Simulation summary

A complex of oxygen-site nitrogen and an oxygen vacancy defect in rhombohedral perovskite lanthanum aluminate (most favourable atomic arrangement for each defect charge) was studied in r²SCAN (remark: rough, as the host's stress is far from linear; not checked against measurements), where its d(E_T − E_V)/dp, 0/-1 level equals 1 meV/GPa and its pressure dependence of the (0/-1) level depth below E_C, d(E_C − E_T)/dP equals -7 meV/GPa.

Within HSE06, zirconium-site indium in monoclinic zirconia (charge 0, spin 1/2, about C1 symmetry, nucleus: In with 6 O at 2.10 to 2.36 Å, part of the defect, 2.5 Å from the atom with the most spin) (remark: a lower, rearranged state exists; the isotropic part lacks core polarization) is found to have a principal ¹¹⁵In hyperfine coupling constant of smallest magnitude of -123 MHz, a ¹¹⁵In A-tensor principal component (middle in magnitude) of -130 MHz and an A(¹¹⁵In) principal value (largest in magnitude) of -131 MHz.

Within ωB97X-D3(BJ), gaseous In(NH2)(NHtBu)2 (name: amidobis(tert-butylamido)indium) is found to have a zero-point vibrational energy of 8.217 eV.

Within HISS, interstitial oxygen in low-density amorphous InGaZnO4 (5.53 g/cm³) (at a site where it rests at charge 0 as a peroxide ion, with O bonded to Zn at 2.00 Å, In at 2.16 Å, and O bonded to Zn at 2.06 Å, Zn at 2.11 Å, In at 2.28 Å) (remark: a learned potential made the glass; not checked against measurements, and a related check on crystals missed; one site in one model; includes a lasting rearrangement of the glass) is found to have a transition level ε(0/2-) measured down from the CBM of 1.23 eV and a transition level ε(0/2-) measured from the VBM of 2.21 eV.